Computed values

Calculations on S at a subsurface interstitial site of the Ni-terminated δ-phase Ni2Si(100) surface (with b < a < c, S loading of 1.9 atoms/nm², energetically preferred site down to 2.15 Å beneath the surface) with r2SCAN+rVV10 on rescaled rev-vdW-DF2 geometries (remark: the same calculation in rev-vdW-DF2 missed its lab check on pure metals; a host atom moved far off its site) yield a ΔE relative to on-surface S of 2.73 eV.